DFT results

H2Mg2PRa2Sb (Pm)
functional: SOGGA
reciprocal of the direction-averaged inverse hole effective mass: 0.580 m_0
mixing enthalpy with respect to P3m1 RaMgPH and P3m1 RaMgSbH: 9.036 meV per atom

CaO5Se2 (C2/c)
functional: GGA-PBEsol
reciprocal of the direction-averaged inverse hole effective mass: 2.982 m_0

Sb2SeTe2 (C2/m), ultrathin sheet, 2L
functional: r2SCAN+D3(BJ)
reciprocal of the direction-averaged inverse hole effective mass: 1.739 m_0

TeZn (R-3m)
functional: rVV10
reciprocal of the direction-averaged inverse hole effective mass: 0.382 m_0
measured: TeZn (phase not stated): hole mass = 0.6 m_e (weighted average)

ordered Ga0.2Al0.8As0.4Sb0.6 (Cm)
functional: OFR2
reciprocal of the direction-averaged inverse hole effective mass: 0.291 m_0

Ba4Bi3LiO12 (Im-3m)
functional: HSE06 hybrid DFT
remark: doubtful
reciprocal of the direction-averaged inverse hole effective mass: 1.542 m_0

MoN3Y (Pmc21)
functional: mTASK
reciprocal of the direction-averaged inverse hole effective mass: 1.183 m_0

H3Lu3Se2Te (R32)
functional: r2SCAN meta-GGA
reciprocal of the direction-averaged inverse hole effective mass: 0.202 m_0
polycrystalline shear modulus in the Voigt-Reuss-Hill approximation: 63.99 GPa
aggregate Young's modulus Y (VRH): 152.7 GPa
mixing enthalpy with respect to P-6m2 LuTeH and P-6m2 LuSeH: 26.20 meV per atom
Voigt-Reuss-Hill Poisson ratio ν_VRH: 0.193
longitudinal sound speed in the polycrystalline material: 4.309 km s⁻¹

AgGaMg2Se4 (I-42m)
functional: HSE06 hybrid DFT
reciprocal of the direction-averaged inverse hole effective mass: 0.580 m_0
polycrystalline shear modulus in the Voigt-Reuss-Hill approximation: 18.09 GPa
aggregate Young's modulus Y (VRH): 48.56 GPa
c11: 67.91 GPa
c12: 44.41 GPa
c13: 43.84 GPa

Cs2MgZnAg2S4 (C222)
functional: WC
remark: doubtful
reciprocal of the direction-averaged inverse hole effective mass: 0.754 m_0

Bi2Te3 (R3m), ultrathin sheet, 2L
functional: rVV10
reciprocal of the direction-averaged inverse hole effective mass: 0.283 m_0

Bi2Cs2K2Zn (R-3m)
functional: DFT-LDA
reciprocal of the direction-averaged inverse hole effective mass: 1.123 m_0
polycrystalline shear modulus in the Voigt-Reuss-Hill approximation: 6.42 GPa
aggregate Young's modulus Y (VRH): 16.82 GPa
c11: 25.98 GPa
c12: 11.36 GPa
c13: 5.72 GPa

In2N4ScY (P21/m)
functional: r2SCAN meta-GGA
remark: doubtful
reciprocal of the direction-averaged inverse hole effective mass: 0.538 m_0

As4BeSi2Zn (I-4)
functional: GGA-PBEsol
reciprocal of the direction-averaged inverse hole effective mass: 0.202 m_0
polycrystalline shear modulus in the Voigt-Reuss-Hill approximation: 50.49 GPa
aggregate Young's modulus Y (VRH): 124.7 GPa
c11: 125.9 GPa
c12: 53.66 GPa
c13: 54.95 GPa

AsITe (P21/m)
functional: r2SCAN+rVV10+SOC
reciprocal of the direction-averaged inverse hole effective mass: 0.801 m_0

InGa5TeSe2S3 (Cm)
functional: rev-vdW-DF2
reciprocal of the direction-averaged inverse hole effective mass: 0.266 m_0
mixing enthalpy with respect to Cm InGa5TeSe5 and Cm InGa5TeS5: 3.940 meV per atom

Cu3In2O6Sc (C2/m)
functional: GGA-PBEsol
remark: doubtful
reciprocal of the direction-averaged inverse hole effective mass: 2.813 m_0

Na2ScSbSeS3 (Pm)
functional: GGA-PBEsol
reciprocal of the direction-averaged inverse hole effective mass: 0.364 m_0
polycrystalline shear modulus in the Voigt-Reuss-Hill approximation: 30.05 GPa
aggregate Young's modulus Y (VRH): 74.63 GPa
maximum phonon frequency at Γ (simulation cell): 288.1 cm⁻¹
mixing enthalpy with respect to P2/m Na2ScSbSe4 and P2/m Na2ScSbS4: 6.404 meV per atom
Voigt-Reuss-Hill Poisson ratio ν_VRH: 0.242

OTeZr (P4/nmm)
functional: rVV10
reciprocal of the direction-averaged inverse hole effective mass: 0.446 m_0

Mo2SSe5W (Cm), ultrathin sheet, 1L nanosheet
functional: rev-vdW-DF2
reciprocal of the direction-averaged inverse hole effective mass: 0.589 m_0

In2Ga2Te3S3 (Cm)
functional: DFT-LDA
remark: doubtful: the gap is so narrow that the bands may be inverted
reciprocal of the direction-averaged inverse hole effective mass: 0.389 m_0

ordered Cs0.25K0.75ScTe2 (Imm2)
functional: r2SCAN meta-GGA
reciprocal of the direction-averaged inverse hole effective mass: 0.365 m_0
mixing enthalpy with respect to P63/mmc CsScTe2 and P63/mmc KScTe2: 6.214 meV per atom

Ga3In3SSe5 (Cm)
functional: r2SCAN+D3(BJ)
reciprocal of the direction-averaged inverse hole effective mass: 0.318 m_0

ordered Cd0.8Zn0.2S0.2Se0.8 (R3m)
functional: DFT-LDA
reciprocal of the direction-averaged inverse hole effective mass: 0.120 m_0